Compound  Space group  System  Method  Remark  Result
three-N-backbonded Si dangling bond plus NH2 near the interface between Si3N4 and the polar faces of GaN  -  1.0 Å from the N-face GaN (000-1) interface (interface 2) into the amorphous Si3N4  HISS  one site in one model; a metastable level in HSE06; a lower structure may be missing; the carrier is trapped on other atoms nearby; the same calculation in HSE06 missed its lab check  thermodynamic charge transition level ε(+1/0) referenced to the GaN valence band maximum 1.23 eV
zinc-blende GeSi  #216  Ge-site O (O_Ge), charge state -1, 1 unpaired e⁻, O relaxed off-site like an interstitial next to a vacancy, ordered model, free-carrier scattering excluded, Nd = 1×10²⁰ cm⁻³  HSE06 (partly with r²SCAN force constants) + T-matrix and Boltzmann transport  the same calculation in r2SCAN missed its lab check on dopants that give free carriers; leaves out scattering by the defect's spin or reorientation; from a small supercell, whose images affect the defect strongly; the real, disordered material conducts heat much less well  mean inverse phonon lifetime at 0.5 THz from the defect mass difference alone 0.0056 ns⁻¹; mean inverse phonon lifetime at 1 THz from the defect mass difference alone 0.089 ns⁻¹; mean inverse phonon lifetime at 1.5 THz from the defect mass difference alone 0.46 ns⁻¹; mean inverse phonon lifetime at 2 THz from the defect mass difference alone 1.5 ns⁻¹; mean inverse phonon lifetime at 3 THz from the defect mass difference alone 13 ns⁻¹; mean inverse phonon lifetime at 4 THz from the defect mass difference alone 53 ns⁻¹
clean Ta(110)  -  ordered monolayer of the alkyne C12H5F17 (R-C≡CH → RCC* + ½ H2, R = 1H,1H,2H,2H-perfluorodecyl), packing density 2.61 molecules/nm², 1 per supercell  rev-vdW-DF2  not checked against measurements  energy of reaction per attached molecule starting from the unfunctionalised substrate and the gas (negative if downhill) -4.60 eV; grafting energy per unit area from the vapour onto the ungrafted surface (negative = favourable) -12.0 eV/nm²; substrate workfunction (WF) before SAM deposition 5.06 eV
splitting of surface-bound Si3H8 into adsorbed SiH3SiH2SiH2 and one hydrogen adatom on the silicon-terminated (10-12) face of TaSi2 precovered with 15.7 fluorine atoms per square nanometer  -  1.53 nm² surface supercell  rev-vdW-DF2  the layer has a lower arrangement that the search missed; the surface itself rearranges; counts from the reactant's rearranged layer; the search may have missed a lower arrangement of the layer; may include a further rebuilding of the surface  breaking Si-H bond distance at the TS 1.92 Å; magnitude of the imaginary vibrational wavenumber at the saddle point, slab kept rigid 453 cm-1; total net Bader charge of the adsorbed species in the TS geometry -0.11 e; ZPE difference between transition state and initial state -0.02 eV
RuSi  Pm-3m  under a constant hydrostatic pressure of 4 GPa, in shear on (110) along [001], other stresses relaxed, stress and strain counted from the hydrostatic state  r²SCAN  -  relative volume change at 1.4% shear strain 0.0 %; relative volume change at 3.5% shear strain 0.1 %; relative volume change at 7% shear strain 0.4 %; relative volume change at 10.5% shear strain 0.9 %
bare, unpassivated (10-10) GaN  -  C atom (bonded to 2 H, C and Al, and to Ga of the surface) of intact adsorbed AlEt3, surface concentration Γ = 1.01 nm⁻²  HSE06 ΔSCF on r²SCAN+rVV10 geometries  not checked against measurements; at best metastable, as a reacted form is lower  C 1s core-level shift vs. C bonded to 2 H, C and Al in gas-phase Al(C2H5)3 -0.05 eV
bare wurtzite ZnO(10-10)  -  O atom (in C5H7O2; bonded to C, and to Zn of the surface; one of 2 alike) of reacted acetylacetone (enol) (split into C5H7O2 (on Zn) and H (on O)), coverage 0.75 per nm²  PBEsol ΔSCF on r²SCAN+rVV10 geometries  not checked against measurements; other products may be lower  O 1s binding energy minus that of O bonded to C in gaseous acetylacetone -0.41 eV
amorphous indium gallium zinc oxide with an atomic ratio of In:Ga:Zn = 2:3:1  -  O atom (bonded to 2 In, 1 Ga and 1 Zn; 3.52 Å from the defect) at an O vacancy holding two H (charge 0; as two H on metals; the missing O was bonded to 1 In and 2 Ga; nearest metals Ga at 1.8 Å, In at 2.2 Å, Ga at 2.4 Å, Ga at 3.4 Å and Ga at 3.8 Å)  r²SCAN  not checked against measurements; a learned potential made the glass; with the core hole its sign may differ  initial-state ΔBE(O 1s) vs. the O mean in the defect-free film 0.22 eV; O 1s binding energy shift without final-state effects, relative to the same atom in the absence of the defect -0.12 eV
a single Ge adatom on bare cubic TaN(100), distorted  -  -  rev-vdW-DF2  the same calculation in r2SCAN+rVV10 missed its lab check on barriers; a soft, vacancy-free slab, unlike the real crystal  activation energy for adatom hopping along the easiest direction 0.839 eV
Al(Me-amd)Cl* → Al(Me-amd)* + Cl* on the Al/Ru-terminated RuAl(110) surface  -  Me-amd: N,N'-dimethylacetamidinate  harmonic transition-state theory on r²SCAN+rVV10//rev-vdW-DF2  the same calculation in rev-vdW-DF2 missed its lab check on barriers; the slab's lower magnetic state isn't used  log10 of the forward rate coefficient in s⁻¹ at 200 °C 11.6; log10 of the forward rate coefficient in s⁻¹ at 300 °C 11.9; log10 of the forward rate coefficient in s⁻¹ at 400 °C 12.2; common logarithm of the rate constant of the back reaction in s⁻¹ per site, at 300 °C and unit coverages 12.2
amorphous In-Ga-Zn oxide (In:Ga:Zn = 1:1:2)  -  O atom (bonded to 3 In and 1 Zn at 1.95 to 2.29 Å), defect-free, quenched sample 7  LAK on r²SCAN geometries  such values missed their lab check; a learned potential made the glass  C_Q(¹⁷O) 1.85 MHz
gas-phase dissociation Si(OMe)3(Me-amd)⁻ → Si(OMe)2(Me-amd)⁻ (rearranged) + OCH3  -  Me-amd: N,N'-dimethylacetamidinato  ωB97M-V//ωB97X-D3(BJ)  not checked against measurements; the ion is at best metastable; a dipole-bound anion wouldn't show in this basis  dissociation energy at 0 K 3.23 eV
Ge dangling bond (backed by three Si) with added F near the interface of SiO2 on relaxed Si0.75Ge0.25(001)  -  0.6 Å from interface 2 on the Si0.75Ge0.25 side  r²SCAN  one site in one model; the site was built around H, so may be tight; a lower structure may be missing; not checked against measurements  dissociation energy for release of a free F atom, defect charge q = 0 in both initial and final states 4.91 eV; binding energy relative to an isolated F atom (positive if bound) with the Fermi level at the valence band maximum of Si0.75Ge0.25 4.91 eV; E_bind(F) (isolated-atom reference, exothermic positive, EF at midgap of Si0.75Ge0.25) 4.64 eV; Eb vs. free F atom (EF = Ec of Si0.75Ge0.25, > 0 if bound) 4.31 eV
clean Cu(100)  -  N atom (in C6H18N3Ti; bonded to 2 C and Ti; one of 2 alike) of the adsorbed product of the step Ti(NMe2)4 → Ti(NMe2)3* + NMe2*, surface concentration Γ = 0.99 nm⁻²  PBEsol ΔSCF on r²SCAN+rVV10 geometries  not checked against measurements; the product may have lower forms  N 1s BE shift vs. N bonded to 2 C and Ti in Ti(NMe2)4(g) (adsorbate-free surface WF added) -0.08 eV
cubic SrTiO3 (Pm-3m) containing 6.2×10²⁰ cm⁻³ substitutional W on Ti sites (3.7% site fraction)  -  periodic neutral impurities, r2SCAN lattice of the undoped host, spin-orbit coupling neglected  LAK on r²SCAN geometries  not checked against measurements  valence-band shift ΔEv relative to the undoped crystal, aligned at the host cores -0.073 eV; Bloch character retained by the valence band edge 99 %; W character at the top of the valence band 0.0 %; shift of the conduction band minimum on doping, referenced to the host atomic cores -0.047 eV; fraction of spectral weight preserved at the conduction band edge 70 %; W character at the bottom of the conduction band 14 %
CoSi2 (cobalt disilicide)  #225  cubic fluorite, shear plane (110), shear direction [001], all other σij = 0  r²SCAN  -  stored elastic energy under 1.4% shear deformation 0.8 meV per atom; stored elastic energy under 3.5% shear deformation 4.8 meV per atom; stored elastic energy under 7% shear deformation 18.7 meV per atom; stored elastic energy under 10.5% shear deformation 39.4 meV per atom
interstitial H near the interface of SiO2 on 4H-SiC(1-100)  -  1.8 Å into the amorphous SiO2 from interface 2, bonded to 1 O at charge +1, bonded to 1 O at charge -1, Fermi level at the VBM of 4H-SiC, against H2 molecules  HISS  one site in one model; not checked against measurements  E_f (q = +1) -1.28 eV
gas-phase protolysis of the titanium complex Ti(CH3CH(CH3)O)4 by HCOOH to give Ti(CH3CH(CH3)O)3(HCOO) + CH3CH(CH3)OH  -  -  ωB97X-D3(BJ)  -  entropy of the singlet transition state relative to the separated reactants at 298 K and 1 bar -192.6 J/(mol K); zero-point energy of the singlet transition state relative to the separated reactants -2.7 kJ mol⁻¹
the reaction NH3* → NH2* + H* on Mo(321) precovered with 7.2 Cl per nm²  -  1.11 nm² cell  RPBE//rev-vdW-DF2  not checked against measurements  ΔE_rxn (species adsorbed separately) -0.39 eV
HfZrO4 (HZO)  #7  Sc-W pair (Sc_Hf–W_Hf), polar orthorhombic phase, Hf and Zr in alternate (001) planes, charge 0, spin 1/2, about C1 symmetry, nucleus: O with 1 W at 1.96 Å, 2 Zr at 2.13 to 2.23 Å and 1 Sc at 2.49 Å, 1.96 Å from the atom with the most spin  HSE06  -  ¹⁷O A-tensor eigenvalue of smallest magnitude 5.29 MHz; ¹⁷O A-tensor eigenvalue of intermediate magnitude -6.28 MHz; principal component of A(¹⁷O) with the largest absolute value 8.04 MHz; core-polarization contribution to the ¹⁷O isotropic hyperfine coupling constant 0.44 MHz
4H-silicon carbide  -  Mg-N pair (Mg_Si–N_C), 4H polytype, charge +1, spin 1, on the hexagonal site of C and the quasi-cubic site of Si, about Cs symmetry, nucleus: C with 4 Si at 1.88 to 1.90 Å, 2.9 Å from the atom with the most spin, mean of 2 alike  HSE06  -  smallest-magnitude principal value of the ¹³C hyperfine tensor 1.81 MHz; A(¹³C) principal value (second largest in magnitude) 2.00 MHz; largest-magnitude principal value of the ¹³C hyperfine tensor 11.1 MHz; core spin-polarisation contribution to the ¹³C Fermi contact term -3.42 MHz
[Ni(H2O2)(O2)(H2O)4]⁺ dissolved in water  -  octahedral, quartet, ligand bound by 1 O and 1 OH, protonated at O and coordinated O; ligand, in any protonation state: peroxide  ωB97M-V/SMD//B3LYP-D4 with no outer waters  a ligand is largely a radical, so the oxidation state is only formal  IAO charge on Ni 1.37 e; IAO fragment charge of the O2 ligand -0.72 e; IAO fragment charge of the H2O2 ligand -0.01 e; average IAO charge per water ligand 0.09 e; most positive IAO partial charge among the hydrogen atoms 0.441 e; atomic spin population of nickel 1.75
bare Ir(111)  -  ordered monolayer of the carboxylic acid C3H6O2 (R-COOH → RCOO* + ½ H2, R = ethyl), 5.24 molecules per nm², 1 per cell  BEEF-vdW on rev-vdW-DF2 geometries  not checked against measurements; a thicker slab probably binds a little more strongly  energy of reaction per attached molecule starting from the unfunctionalised substrate and the gas (negative if downhill) -0.53 eV
β-gallium(III) oxide  -  In-O pair (In_Ga–O_i), charge -2, on the O site with 3 Ga at 1.84 to 1.94 Å and the Ga site with 6 O at 1.94 to 2.07 Å, atom: O with 2 Ga at 1.93 to 1.95 Å, 1 In at 2.16 Å and 2 O at 2.40 to 2.46 Å, part of the defect  PBEsol ΔSCF on r²SCAN geometries  such values missed their lab check  O 1s core-level binding energy shift relative to the average over O sites in the perfect crystal -2.31 eV